Computed values

* Ir(111) surface with a 1/4 ML (2×2) oxygen overlayer in fcc hollow sites, surface Ir atom (bonded to 9 Ir, and to O of the adsorbate; 1.2 Å below the adsorbate-free surface's top heavy atom) beside intact adsorbed acetone, surface coverage 0.98 nm⁻²: r2SCAN on r2SCAN+rVV10 geometries ground-state partial charge on Ir from Bader analysis 0.16 e, QTAIM charge of Ir in the presence of the core hole, including the hole's charge 0.00 e